| compound | space group | system | method | work function φ [eV] |
|---|---|---|---|---|
| BaZnSi(10-12) | P6_3/mmc | top layer ZnSi, then 2 Ba | DFT (r2SCAN) | 2.92 |
| Ag3VSe3S(0001) | R3m | top layer 3 Ag, then S | r²SCAN+rVV10 | 5.96 |
| Fe3Co4Si(001) | I4/mmm | top layer FeSi, then 2 Co | DFT (r2SCAN) | 4.16 |
| ScTiFe4(110) | F-43m | top layer a half layer of Fe, then ScTiFe2 | DFT (r2SCAN) | 3.81 |
| PdGa5(001) | I4/mcm | top layer a half layer of Ga, then 2 Ga | DFT (r2SCAN) | 4.62 |
| Sc2Ni2Sn(110) | P4/mbm | top layer Sc, then 2 Sn | DFT (r2SCAN) | 3.59 |
| BaRhIrO6(10-10) | P312 | top layer a half layer of BaO2, then Ir | DFT (r2SCAN) | 4.21 |
| Bi2IrO6(11-1) | Pc | top layer O, then O and O | DFT (r2SCAN) | 6.26 |
| Mn5Ge3(10-12) | P6_3/mcm | top layer Ge, then Mn | DFT (r2SCAN) | 4.33 |
| Sc4Bi2O(001) | I4/mmm | top layer Sc, then Bi | DFT (r2SCAN) | 2.89 |
| NdMgGa | P-62m | (10-10) surface, ending in Ga over Nd | DFT (r2SCAN) | 3.58 |
| Nb3VS6(10-10) | P6_322 | top layer Nb2VS4, then Nb2VS4 | DFT (r2SCAN) | 4.31 |